Computed values

[DFT (r2SCAN)] a-InGaZnO4 obtained at a quenching rate of 3 K ps⁻¹, O atom (bonded to 1 Ga and 3 Zn; 3.68 Å from the defect) at an O vacancy holding two H (charge 0; as two H on metals; the missing O was bonded to 2 In and 1 Zn; nearest metals In at 2.0 Å, In at 2.1 Å, Zn at 2.2 Å, Ga at 2.9 Å and Zn at 3.3 Å) (remark: not checked against measurements; a learned potential made the glass; with the core hole its sign may differ): initial-state O 1s binding-energy shift (relative to its element's mean in the defect-free film) = 0.31 eV, initial-state O 1s binding-energy shift (relative to the same atom without the defect) = 0.01 eV